Calculated properties

WSi4As2P4 (space group P-6m2) was studied in r2SCAN+rVV10, where its lattice thermal conductivity κa at 300 K from r2SCAN BTE calculations equals 90.80 W/m·K, its κph(300 K) parallel to b from the Peierls–Boltzmann equation at the r²SCAN level equals 90.80 W/m·K, its κL,c(300 K) from DFT (r2SCAN) + phonon BTE equals 2.02 W/m·K, its r2SCAN BTE mean free path Λ50 at 50% thermal conductivity accumulation at 300 K equals 189.0 nm, its isotope-pure κph at T = 300 K, averaged over directions (BTE, r2SCAN) equals 62.75 W/m·K and its relative weight of four-phonon processes in the scattering of heat-conducting phonons at 300 K (r2SCAN Boltzmann transport) equals 7.4 %.
Within r2SCAN, for the best-conducting or the mean polarisation, CuYAsO (space group P4/nmm, #129) is found to have an energy ħω_pl of the lowest plasma resonance (highest-conductivity or mean polarisation) of 1.78 eV.